Formula & Symmetry & System & Method & Electron m*$_{cond}$ at n = 10²⁰ cm⁻³ and 300 K [m_0] & n-type PF_max (300 K, τ = 10 fs) [μW/(cm K²)] & Maximum n-type power factor along the best axis at 300 K (τ = 10 fs) [μW/(cm K²)] & Transport effective mass of holes for p = 10²⁰ cm⁻³ at 300 K [m_0] & Power factor S²σ at optimal hole doping at 300 K for a relaxation time of 10 fs [μW/(cm K²)] & Maximum p-type power factor along the best axis at 300 K (τ = 10 fs) [μW/(cm K²)] \\
\hline
SrCaSn & F$\bar{4}$3m & temperature: 300, doping: 20 & r2SCAN with spin-orbit coupling & 0.58 & 8.4 & 8.4 & 1.89 & 31.1 & 31.1 \\
Ta$_3$Rh$_2$IrSn$_3$ & Imm2 & temperature: 300, doping: 20 & r2SCAN with spin-orbit coupling & 0.37 & 7.8 & 7.9 & 1.38 & 41.8 & 51.3 \\